{"compound": "β-Si₃N₄", "system": "carbon–titanium complex (C_Si–Ti_Si), charge state 0, Cs symmetry", "method": "RPBE at r2SCAN's lattice", "average distance between the defect C atom and 2 neighboring N atoms [Å]": 1.493}